DFT results

Q: What does HSE give for Ra₂YPO₆ in #225 (remark: doubtful: it includes the strain energy of another functional's geometry)?
A: The formation energy from the elements is -2.8 eV/atom.

Task: estimate the GGA-PBEsol result for NbMo4 in R-3m.
Answer: bulk modulus B 261 GPa

Task: estimate the WC result for TaPd₂ in #63 (biaxial ε_∥ = -0.8%, (001) plane).
Answer: electronic density of states near the Fermi level (within about 0.2 eV) 0.517 states/eV per atom

Q: What does PET-MAD-S 1.6+D3(BJ) (machine-learned potential) give for RbNaCdTe₂ in #119?
A: The formation energy from the elements is -1.0 eV/atom.